First-principles data

an In dangling bond (backed by two As and one O) near the interface of HfO2 on In-terminated InAs(001) (0.3 Å into the InAs from interface 1, the upper cation-terminated (001) face of InAs against HfO2, total charge 0, reaction: In• + H2 → In-H + H) was studied in HISS + transition-state theory with a kT/h prefactor (remark: one path at one site in one model; the released atom ends up bonded, not free; not checked against measurements), where its log10 of the ZPE-corrected forward rate constant in s⁻¹ at 125 °C equals -4.2, its log10 of the ZPE-corrected forward rate constant in s⁻¹ at 400 °C equals 3.0, its zero-point-corrected log10 of the reverse reaction rate in s⁻¹ at 125 °C equals 9.1 and its zero-point-corrected log10 of the reverse reaction rate in s⁻¹ at 400 °C equals 10.9.
Within rev-vdW-DF2, CH₄ on C-precovered Mo(321) (5.4 C/nm²) (cell cross-section 1.11 nm^2) (remark: this method missed its lab check on clean surfaces; the surface itself rearranges; the layer rearranges into a lower form than its reference; the layer has a lower arrangement that the search missed; it binds differently on the clean surface) is found to have a coverage-induced change in adsorption energy from the clean surface (positive if weaker) of -0.20 eV.
Within TASK, an O vacancy near the interface of HfO₂/SiO₂ on Si(001) (0.1 Å into the amorphous HfO2 from interface 2, the first interface of SiO2 with HfO2, at a site bonded to 2 Hf + 1 Si) (remark: one site in one model; a nearby site is lower; a lower state of another sort isn't counted; the defect moves or rebonds away from this site; includes a wider rearrangement of the stack; not converged with the cell's size; a lower structure may be missing; the same calculation in HSE06 missed its lab check) is found to have a disproportionation energy U_eff for 2 D^q → D^(q+1) + D^(q−1), q = +1 of -2.58 eV.
Within r2SCAN with half a core hole, an O atom (neighbours Zn at 1.86 Å (which has 4 O), Zn at 1.91 Å (4 O), In at 2.11 Å (5 O)) in InGaZnO₄ (amorphous, low density, 5.24 g/cm³) (pristine, quenched model 3, 1 eV broadening, energies calibrated against the measured ZnO peak) (remark: such values missed their lab check; a learned potential made the glass) is found to have an O K-edge absorption onset at a cross section of 0.25 Mb of 531.48 eV, an O K-edge absorption centroid position in the 528–548 eV window of 538.69 eV, a X-ray absorption peak energy Ep (O K edge, 1st of 2 peaks) of 533.8 eV and a hν at the 2nd of 2 O K-edge absorption maxima of 536.7 eV.
Within PBEsol (partly with r2SCAN force constants) + T-matrix and Boltzmann transport, zinc in an interstitial position (Znᵢ) in diamond (carbon) (charge +2, defect conc. 1E20 cm-3, w/o free-carrier scattering) (remark: the same calculation in r2SCAN missed its lab check on dopants that give free carriers; may not be converged in the phonon mesh; from a small supercell, whose images affect the defect strongly) is found to have a drop in κ_lat at room temperature of 87 % and a defect-induced thermal resistivity at room temperature of 2.9 m K/kW.
the gas-phase dissociative ionization e⁻ + AgCl(NH3) → AgCl⁺ + NH3 + 2 e⁻ was studied in r2SCAN-D4//ωB97X-D3(BJ) (remark: not checked against measurements), where its thermochemical onset at 0 K equals 11.32 eV.
Within r2SCAN ΔSCF on r2SCAN+rVV10 geometries, a surface Zr atom (bonded to 6 O; 1.8 Å below the adsorbate-free surface's top heavy atom) beside reacted HfCp(NMe2)3 (turned into C11H24HfN3 (with H from the slab, on O)) on OH-terminated m-ZrO₂(1̄11) (4.5 bridging OH nm⁻²) (surface coverage 0.75 nm⁻²) (remark: its lab check passed, but had no case like this; other products may be lower; less sure for a transition metal in a compound) is found to have a Zr 3d5/2 BE shift from the substrate line (initial-state part only) of 0.04 eV.
Within rev-vdW-DF2//r2SCAN+rVV10, AlMe3 adsorbed on bare monoclinic HfO2(001) (0.95 intact molecules per nm²) (remark: not checked against measurements; the surface is metastable, as it has a lower form; at best metastable, as a reacted form is lower in r2SCAN+rVV10) is found to have an energy of adsorption from one-half of an isolated hexamethyldialuminum molecule of -1.54 eV.
Within PBEsol ΔSCF on r2SCAN+rVV10 geometries, a C atom (in C4H14HfN3; bonded to 3 H and N; one of 4 alike) of the adsorbed product of the step O-Hf(C5H5)(NMe2)2* + NH3 → O-Hf(NH2)(NMe2)2* + CpH (earlier: HfCp(NMe2)3 binds at O-H and loses NMe2 as HNMe2) on hydroxylated α-cristobalite SiO₂(101) (single silanols, 4.9 OH/nm²) (surface coverage 0.61 nm⁻²) (remark: not checked against measurements; the product may have lower forms) is found to have a C 1s binding energy shift vs. C bound to 3 H and N in HfCp(NMe2)3 vapor of 0.10 eV.
Within LC-ωPBE-D3(BJ)/SMD//B3LYP-D4, the aqueous cleavage of the Si-O bond of Si(CH2SiH3)(OH)2-OSiH3 (a cluster model of a low-k film or a silane's monolayer) by OH⁻ (3 further explicit waters, etchant at 1 mol/L, associative path) (remark: this method missed its lab check) is found to have an activation free energy at 25 °C (largest rise from the reactants or any earlier minimum) of 69.5 kJ mol⁻¹ and a log10 of the Eyring rate constant per bond (s⁻¹) at 25 °C and 1 M etchant of 0.6.
Within rev-vdW-DF2//r2SCAN+rVV10, CHF₃/h-BN (freestanding monolayer) (0.74 intact molecules per nm²) (remark: not checked against measurements) is found to have an adsorbate binding energy Eb (more negative = stronger binding) of -0.17 eV.
the surface step Al(CH₃)₃Br* + TiBr₃* → Al(CH₃)₂Br* + Ti(CH₃)Br₃* on the aluminum-terminated (110) face of Al₃Ti was studied in harmonic transition-state theory on r2SCAN+rVV10//rev-vdW-DF2 (remark: the same calculation in rev-vdW-DF2 missed its lab check on barriers; an adsorbate has partly split; may include the slab's own magnetism; close to its periodic image, so may depend on the cell's size; the saddle is only one stage's, and another may be higher; DFT didn't follow the whole path), where its log10 of the reverse rate constant in s⁻¹ at 300 °C, per site at unit coverages equals 6.5.
Within ωB97M-V//ωB97X-D3(BJ), the gas-phase dissociation GeMe2(OMe)2 → GeMe2(OMe) + OCH3 (remark: not checked against measurements) is found to have a bond dissociation energy D_0 of 4.00 eV.
Within harmonic transition-state theory on rev-vdW-DF2, the splitting of adsorbed SiClN(CH₃)₂ into adsorbed SiN(CH₃)₂ and one chlorine adatom on the silicon-terminated (210) face of TiSi (axis lengths b < c < a) (remark: this method missed its lab check on barriers) is found to have a decadic logarithm of the forward rate coefficient in s⁻¹ at 200 °C of 11.9, a decadic logarithm of the forward rate coefficient in s⁻¹ at 300 °C of 12.0, a decadic logarithm of the forward rate coefficient in s⁻¹ at 400 °C of 12.2 and a log10 of the reverse rate constant in s⁻¹ at 300 °C, per site at unit coverages of 11.2.
polar orthorhombic (Pca21) HfO2 with La on 6.25% of the cation sites, Al on 6.25% of the cation sites and compensating vacancies on 3.12% of the O sites (stress-free, one quasi-random Hf28La2Al2O62 cell) was studied in r2SCAN (remark: the polar phase is strongly distorted), where its mean static dielectric constant at fixed strain equals 25.3, its clamped static relative permittivity along a (long axis) equals 19.6, its static dielectric constant along b at fixed strain equals 25.5 and its static dielectric constant parallel to the polarization axis c at constant strain equals 30.7.
A Hf atom (bonded to 6 O at 1.90 to 2.64 Å; 2.5 Å from the defect's centre; 0.8 Å into the monoclinic HfO2 from the interface) at an O vacancy (charge +1; spin moment 1 μB; 2.6 Å into the monoclinic HfO2 from the interface) in a stack of monoclinic HfO2(001) on amorphous SiO2 was studied in HSE06 (remark: one small model of the interface), where its net charge on Hf from ground-state IAO population analysis equals 1.53 e.
A missing nitrogen atom paired with a silicon antisite on the nitrogen site (v_N–Si_N) in β-silicon nitride (N sites with 3 Si ligands, mean bond length 1.73 Å, and 3 Si ligands, mean bond length 1.74 Å, net spin moment 0 μB when the charge is +2 and 1 μB when it is +1, metastable geometry at charge +2) was studied in DD-r2SCAN (remark: from an extrapolated curve; such barriers missed their lab check, and real ones can be far lower), where its classical hole-capture energy barrier from the crossing of the configuration-coordinate curves, initial charge +1 equals 0.26 eV.
Within LDA, Gd-doped, O-deficient tetragonal HfO₂ (P42/nmc) with Gd on 6.25% of cation sites and compensating vacancies on 1.56% of O sites (in-plane cell vectors of the polar phase's (111) plane scaled by -1% biaxial strain, own orientation of lowest energy, one special quasi-random Hf₃₀Gd₂O₆₃ cell) (remark: not checked against measurements; the tetragonal cell is distorted, and is tetragonal only on average) is found to have a mean electronic dielectric constant of 5.12.
bond scission in a free Mo(OH) molecule yielding Mo and OH was studied in CCSD(T)//ωB97X-D3(BJ) (remark: not checked against measurements), where its bond dissociation energy D_0 equals 3.58 eV.
The initial uptake of (2,4-dimethylpentadienyl)(ethylcyclopentadienyl)ruthenium after the inhibitor ethanol (100 Pa; a full layer wherever it stays) on bare TiN(100) versus amorphous SiO2 with 4.1 OH per nm² (precursor at 10 Pa) was studied in transition-state theory on r2SCAN+rVV10 (no better than guessing on published processes) (remark: this method missed its lab check on sticking probabilities; first steps on ideal surfaces, not a film's selectivity; one patch of a glass that a learned potential made; the slab has a lower form; this approach missed its lab check on selectivity; uptake on SiO2 is rough; uptake on TiN(100) is rough), where its log10(rate on TiN(100) / rate on SiO₂) at 250 °C equals -53.6 and its log10(rate on TiN(100) / rate on SiO₂) at 350 °C equals -45.9.
Within r2SCAN, interstitial H at the intrinsic stacking fault on (111) in CdTe in F-43m (charge +1) (remark: not checked against measurements) is found to have a minimum segregation energy over sites in the planar fault, for the side of the polar fault on which the defect has the lower energy, negative if bound to the fault of -0.023 eV.
Within optB88-vdW//r2SCAN+rVV10, the reaction [C4H9S]* + Ru(EtCp)2 → EtCp* + [C4H9S]Ru(EtCp) (Ru(EtCp)2 = bis(ethylcyclopentadienyl)ruthenium) at a full inhibitor layer of butanethiol (bound by BuSH → C4H9S* + ½ H2; 6.1 per nm²), less one molecule per cell, on clean Co(0001) surface (simulation cell cross-section 1.47 nm²) (remark: not checked against measurements; a structure isn't fully relaxed; an inhibitor lifts off the surface, over an unknown barrier; from a constrained structure, not a true saddle) is found to have a saddle-point energy relative to the isolated reactants of 2.96 eV and a barrier height measured from the adsorbed state of 3.71 eV.
A Si atom (in ClSi; bonded to Cl, and to 3 Cu of the surface) of reacted SiCl2 (split into ClSi (on Cu) and Cl (on Cu)) on bare Cu(111) (coverage 1.14 per nm²) was studied in r2SCAN+rVV10 (remark: other products may be lower), where its silicon–chlorine bond length equals 2.04 angstrom, its shortest Si(adsorbate)–Cu(surface) bond length equals 2.23 angstrom, its longest adsorbate–surface Si–Cu bond equals 2.25 angstrom and its height z (z = 0 at the top heavy atom of the adsorbate-free surface) equals 1.6 angstrom.
Within LDA on rescaled PBEsol geometries, the step edge parallel to [011] between (100) terraces of aluminum (Al) in No. 225 (one atomic layer in height, derived from (3 1̄ 1) without reconstruction, steps separated by terraces of width 4.3 Å) (remark: rough, as it depends on the slab's thickness; such dipoles came out smaller than the few measured ones) is found to have an electric dipole moment of one repeat length of step (positive for work function change ΔΦ < 0) of 0.037 D.
Within HSE06 on r2SCAN geometries, an O atom (bonded to 1 Ga and 3 Zn; 3.93 Å from the defect) at an O vacancy holding two H (charge +2; as one H on metal and a hydroxyl; the missing O was bonded to 2 In and 2 Ga; nearest metals Ga at 1.8 Å, Ga at 2.2 Å, In at 2.4 Å, In at 2.5 Å and Zn at 3.5 Å) in amorphous mixed oxide of indium, gallium and zinc in the atomic proportions 4:2:3 (remark: such values missed their lab check; a learned potential made the glass) is found to have a ¹⁷O quadrupole coupling C_Q (eQV_zz/h) of 4.43 MHz.
Within ωB97X-D3(BJ), the reactant complex of the gas-phase reaction MoOF4 + Si(OH)(OSiH3)3 → MoO(OSi(OSiH3)3)F3 + HF (singlet; second reactant: a molecular model of a lone silanol; surface modeled: silica) is found to have an entropy relative to the separated reactants at 298 K and 1 bar of -191.8 J/(mol K) and a net Hirshfeld charge on the first reactant moiety of -0.07 e.
Within HSE06 + a hydrogenic model with r2SCAN's band mass, a lanthanum dopant on a zinc site (La_Zn) in inverse spinel zinc orthostannate in No. 91 (at the 4c position, 4 × O at ⟨d⟩ = 1.99 Å) (remark: less sure for a partly filled d or f shell; the host's gap may be too narrow; this method missed its lab check) is found to have a (+1/0) thermodynamic transition level above the valence band edge of 3.30 eV and a donor ionization energy (+1/0) of 0.03 eV.
the reaction 3/2 [RhCl3]2(g) + 17/2 SiH3N(CH3)2(g) → Rh3Si4(s) + 17/2 HN(CH3)2(g) + 9/2 SiCl2(g) + 17/2 H2(g) was studied in r2SCAN+rVV10//rev-vdW-DF2 (remark: this method missed its lab check, putting depositions too far uphill), where its reaction energy (electronic) equals -8.19 eV, its free energy change of the reaction at 200 °C, 1 bar of each gas equals -14.75 eV, its free energy change of the reaction at 300 °C, 1 bar of each gas equals -16.10 eV and its free energy change of the reaction at 400 °C, 1 bar of each gas equals -17.45 eV.
Within DD-PBE0 on HSE06 geometries, a vacancy of Ge in alpha-quartz GeO2 in P3121 (charge -3, spin 1/2, about C1 symmetry, nucleus: O with 2 Ge at 1.74 to 1.91 Å, part of the defect, 3.72 Å from the atom with the most spin) (remark: this charge is never the stable one) is found to have a ¹⁷O isotropic hyperfine coupling constant of 0.00 MHz, an electron–nuclear dipolar coupling constant T for ¹⁷O (A∥ = A_iso + 2T) of -0.21 MHz, a ¹⁷O nuclear quadrupole coupling e²Qq/h of -6.02 MHz and a net unpaired spin inside the atomic Voronoi polyhedron of 0.000 electrons.
Within transition-state theory on ωB97M-V//r2SCAN+rVV10, the reaction C4H12NSi* + H2O → C4H13NOSi + H* at a full inhibitor layer of bis(dimethylamino)dimethylsilane (bound by SiMe2(NMe2)2 + H* → SiC4H12N* + C2H7N; 1.8 per nm²) on a-Al₂O₃ slab with 7.2 surface OH per nm² (1.11 nm² slab cell, gas phase at 10 Pa) (remark: r2SCAN+rVV10 missed its lab check on layers' densities and losses; a higher saddle may lie on the way; one patch of a glass that a learned potential made; the slab has a lower form; with estimated vibrations) is found to have a common logarithm of the net per-site reaction rate in s⁻¹ at 150 °C, competition from other reactions ignored of -13.3, a common logarithm of the net per-site reaction rate in s⁻¹ at 250 °C, competition from other reactions ignored of -10.7, a common logarithm of the net per-site reaction rate in s⁻¹ at 350 °C, competition from other reactions ignored of -8.8 and a common logarithm of the net per-site reaction rate in s⁻¹ at 450 °C, competition from other reactions ignored of -7.5.
Within r2SCAN-D4//ωB97X-D3(BJ), the gas-phase negative-ion formation process SiO + e⁻ → O + Si⁻ (remark: not checked against measurements) is found to have a thermochemical onset at 0 K of 6.52 eV.
Within PBEsol, perovskite SrHfO₃ with 2 Ga substituting for Hf and 1 O vacancy per 8 formula units (lowest arrangement found, stress-free, space group Amm2, pseudocubic axes a ≤ b ≤ c) (remark: not checked against measurements; its symmetry isn't settled; includes local shifts around the defects) is found to have an average polar shift of Hf in the a direction of 0.009 angstrom, an average polar displacement of Hf along b of 0.009 angstrom and a mean Hf polar displacement ⟨uc⟩ of 0.000 angstrom.